Calculations on hexagonal Al$_2$BaO$_4$ (P6$_3$22) with r2SCAN+U ΔSCF, scaled to measurement yield an E$_{abs}$(Eu²⁺, lowest 4f→5d) of 2.95 eV and an energy of the radiative 5d → 4f transition of divalent europium of 2.35 eV.
Calculations on rhombohedral Ca$_2$Lu$_2$O$_5$ (R-3m) with r2SCAN+U ΔSCF, scaled to measurement yield an E$_{abs}$(Eu²⁺, lowest 4f→5d) of 2.08 eV and an energy of the radiative 5d → 4f transition of divalent europium of 1.54 eV.